Simulation summary

We ran r²SCAN on TlSmSe₂ [No. 166] and found that its near-Fermi-level density of states (DOS, window half-width ≈ 0.2 eV) is 0.622 states/eV per atom, its ⟨vF⟩ is 1.369 10⁵ m/s, its spin polarization near the Fermi level is 81.38 % and its largest local spin magnetic moment μ_spin is 5.284 Bohr magnetons.
When HfCuAs₂ [No. 166] is calculated with GGA-PBEsol, the near-Fermi-level density of states (DOS, window half-width ≈ 0.2 eV) is 0.584 states/eV per atom and the ⟨vF⟩ is 5.131 10⁵ m/s.
When Pd₃Zr [No. 139] (in the unit cell of TaPd₃) is calculated with GGA-PBEsol, the near-Fermi-level density of states (DOS, window half-width ≈ 0.2 eV) is 0.388 states/eV per atom, the ⟨vF⟩ is 4.711 10⁵ m/s, the direction-averaged Drude plasma frequency is 4.402 eV, the in-plane Drude plasma frequency is 4.353 eV, the c-axis Drude plasma frequency is 4.499 eV and the directionally averaged resistivity–mean free path product is 15.20 10⁻¹⁶ Ω m².
When V₂Se [No. 129] (in the unit cell of Ta₂Se) is calculated with rVV10, the near-Fermi-level density of states (DOS, window half-width ≈ 0.2 eV) is 0.974 states/eV per atom.
We ran r2SCAN-L on TiZrTaSe6 [P3m1] (-0.75% biaxial strain in the (0001) plane) and found that its near-Fermi-level density of states (DOS, window half-width ≈ 0.2 eV) is 0.386 states/eV per atom.
When chromium monocarbide [No. 63] is calculated with PBEsol+SOC, the near-Fermi-level density of states (DOS, window half-width ≈ 0.2 eV) is 0.577 states/eV per atom.
We ran GGA-PBEsol on In₂Si [No. 140] and found that its near-Fermi-level density of states (DOS, window half-width ≈ 0.2 eV) is 0.397 states/eV per atom, its direction-averaged Drude plasma frequency is 9.042 eV, its in-plane Drude plasma frequency is 8.564 eV, its c-axis Drude plasma frequency is 9.929 eV, its directionally averaged resistivity–mean free path product is 7.732 10⁻¹⁶ Ω m² and its bulk resistivity × MFP, basal plane is 8.470 10⁻¹⁶ Ω m².
We ran GGA-PBEsol on MnNaSe₂ [No. 119] and found that its near-Fermi-level density of states (DOS, window half-width ≈ 0.2 eV) is 0.345 states/eV per atom, its ⟨vF⟩ is 3.858 10⁵ m/s, its spin polarization near the Fermi level is 98.91 %, its Voigt–Reuss–Hill shear modulus is 8.79 GPa, its Hill-averaged Young's modulus is 24.44 GPa and its single-crystal elastic constant C11 is 59.76 GPa.